First-principles data

Compound & Symmetry & System & Theory & Conduction-band deformation potential [eV] \\
\hline
AuAgSiSe3 & P2_1/c, no. 14 & - & strained cells' levels (r2SCAN, without spin-orbit coupling) & 1.9 \\
WCaRa2O6 & Fm-3m, no. 225 & temperature: 900, bands: hse06, carriers: electrons, doping: 19 & strained cells' levels (r2SCAN, without spin-orbit coupling) & 1.2 \\